Computed values

rev-vdW-DF2 predicts that scission of surface-bound CH<sub>3</sub>NH into surface-bound CH<sub>3</sub> and NH on Pt(111) has a d(C–N) at the transition state for the bond being cleaved of 1.94 Å, a TS imaginary mode frequency with a frozen slab (absolute value) of 557 cm^-1, a transition-state net Bader charge of the adsorbate of -0.20 e and a change in forward activation energy on including zero-point energy of -0.12 eV.